Rb3AgF4 [Immm]
functional: r²SCAN
ΔE_f: -2.42 eV/atom